Simulation summary

gaseous BF2(OH2) (name: aquadifluoroboron) was studied in ωB97M-V//ωB97X-D3(BJ), where its B(2s) character of the hole left by vertical ionisation equals 37 %, its B(2p) character of the hole left by vertical ionisation equals 30 %, its F(2p) character of the hole left by vertical ionisation equals 14 %, its O(2p) character of the hole left by vertical ionisation equals 6 %, its contribution from outside the free atoms' occupied shells to the orbital emptied by vertical ionisation equals 9 % and its RMS radius of the orbital vacated by vertical ionization equals 1.4 Å.

gaseous BCl(NH3) (name: amminechloroboron) was studied in ωB97M-V//ωB97X-D3(BJ), where its B(2s) character of the hole left by vertical ionisation equals 45 %, its B(2p) character of the hole left by vertical ionisation equals 30 %, its Cl(3p) character of the hole left by vertical ionisation equals 9 %, its H(1s) character of the hole left by vertical ionisation equals 4 %, its contribution from outside the free atoms' occupied shells to the orbital emptied by vertical ionisation equals 7 % and its RMS radius of the orbital vacated by vertical ionization equals 1.6 Å.

gaseous BCl(AsH3) (name: (arsine)chloroboron) was studied in ωB97M-V//ωB97X-D3(BJ), where its B(2s) character of the hole left by vertical ionisation equals 38 %, its As(4p) character of the hole left by vertical ionisation equals 23 %, its B(2p) character of the hole left by vertical ionisation equals 15 %, its As(4s) character of the hole left by vertical ionisation equals 8 %, its H(1s) character of the hole left by vertical ionisation equals 7 % and its Cl(3p) character of the hole left by vertical ionisation equals 7 %.

gaseous BCl(OEt) (name: chloro(ethoxo)boron) was studied in ωB97M-V//ωB97X-D3(BJ), where its B(2s) character of the hole left by vertical ionisation equals 33 %, its B(2p) character of the hole left by vertical ionisation equals 32 %, its Cl(3p) character of the hole left by vertical ionisation equals 16 %, its O(2p) character of the hole left by vertical ionisation equals 9 %, its contribution from outside the free atoms' occupied shells to the orbital emptied by vertical ionisation equals 10 % and its RMS radius of the orbital vacated by vertical ionization equals 1.5 Å.

gaseous BCl(OiPr) (name: chloro(isopropoxo)boron) was studied in ωB97M-V//ωB97X-D3(BJ), where its B(2s) character of the hole left by vertical ionisation equals 32 %, its B(2p) character of the hole left by vertical ionisation equals 32 %, its Cl(3p) character of the hole left by vertical ionisation equals 16 %, its O(2p) character of the hole left by vertical ionisation equals 9 %, its contribution from outside the free atoms' occupied shells to the orbital emptied by vertical ionisation equals 10 % and its RMS radius of the orbital vacated by vertical ionization equals 1.5 Å.